the gas-phase dissociation Mn(MeCp)⁺ → Mn + MeCp⁺ | ωB97M-V//ωB97X-D3(BJ) (remark: not checked against measurements; unsure, as CCSD(T) disagrees; a ground state's spin is unsure) | dissociation energy D_0: 3.57 eV